First-principles data

Compound & Symmetry & Case & Method & Result \\
\hline
FePdNi$_2$ & P4/mmm, no. 123 & - & DFT-r2SCAN & lattice constant a 3.660 Å; lattice constant c 3.615 Å \\
CdSiN$_2$(11-20) surface & R3m, no. 160 & 6.3 Å film & DFT-PBEsol & surface energy 0.60 J/m² \\
SnPtTe$_4$ & - & (110)-oriented slab, about 11 Å thick ({100} on the underlying cubic axes) & DFT-r2SCAN & ionization potential 4.96 eV \\
InAlB$_2$Sb$_4$ & Cm, no. 8 & - & PET-OMat-S (machine-learned potential) & volume 25.3 Å³ per atom \\